Simulation summary

Crystal & System & Method & Remark & Result \\
\hline
Si(110), with one H on each top Si atom & etch step (*Si)SiF3 + HF(g) + HF(g) → *SiH + HF(g) + SiF4(g) (HF breaking the last Si-Si back bond, with a second HF as the proton's relay; once the site has reacted with 2 HF), 1.25 nm² cell & r2SCAN+rVV10 & its k-points omit Γ, so the gap may be too wide & HOMO level of the slab before the etch step (E_vac = 0) -5.54 eV; E_LUMO − E_vac of the slab before reaction -3.48 eV \\
α-quartz SiO2(0001) with 9.7 geminal silanols per nm², after adsorbing 2.8 HCl per nm² & 1.44 nm² cell & r2SCAN+rVV10 & - & valence band edge of the slab, referenced to the vacuum level -8.50 eV; LUMO energy of the slab with respect to the vacuum level -2.36 eV \\
amorphous Al₂O₃ with 7.2 OH per 100 Å² of surface & full inhibitor layer of benzoic acid (bound by PhCOOH + OH* → C7H5O2* + H2O), 1.11 nm² supercell, coverage of 4.5 molecules/nm² & r2SCAN+rVV10 & one patch of a glass that a learned potential made; the slab has a lower form & energy of the highest occupied electronic state of the slab with respect to the vacuum level -4.90 eV; lowest unoccupied level of the slab relative to vacuum -2.25 eV \\
non-crystalline Si₃N₄ with surface concentrations [NH₂] = 4.3 nm⁻² and [NH] = 4.3 nm⁻² & etch step (*N)3Si(NH2) + HF(g) + H2O(g) → (*N)3SiF + H2O(g) + NH3(g) (HF replacing NH2, with H2O as the proton's relay), Si site, reactant r(Si-N) = 1.73, 1.73, 1.79, 1.79 Å, rupture of the 1.73 Å bond, A_cell = 1.16 nm² & r2SCAN+rVV10 & its edge-sharing tetrahedra may be unusually reactive; one patch of a glass that a learned potential made; one site of one small amorphous model; the surface is metastable, as it has a lower form & slab HOMO energy vs. vacuum after reaction, with any gas-phase product removed -4.91 eV; vacuum-referenced energy of the slab's lowest unoccupied state after reaction and desorption of any volatile product -1.03 eV; change in supercell dipole along the outward surface normal, from the pre-reaction surface to the post-reaction surface free of gaseous products -0.25 e Å \\
initially bare monoclinic HfO₂ (1̄11) surface after exchanging 5.3 O nm⁻² for 2 Br apiece & in-plane supercell area: 1.31 nm2 & r2SCAN+rVV10 & a rebuilt layer, which a real surface needn't reach & valence band edge of the slab, referenced to the vacuum level -7.32 eV; LUMO energy of the slab with respect to the vacuum level -4.23 eV \\